{"compound": "Ga-P co-doped m-HfO2 (P21/c), 9.38 cat% Ga and 9.38 cat% P", "system": "stress-free, Hf26Ga3P3O64 SQS supercell, one configuration", "method": "r2SCAN+rVV10", "mean bond length of Ga [Å]": 1.971, "mean bond length of P [Å]": 1.551}